At the rev-vdW-DF2 level, breakdown of CCHCHCHCCHCHC already adsorbed on platinum (111) into CHCHCCHCHC* and CHC* shows a length of the breaking C-C bond at the TS of 2.41 Å, a transition-state imaginary-mode wavenumber with immobile slab atoms, sign dropped of 285 1/cm, a net atomic Bader charges summed over the adsorbate in the transition state of -0.40 e and a zero-point energy correction to the forward activation energy of -0.11 eV.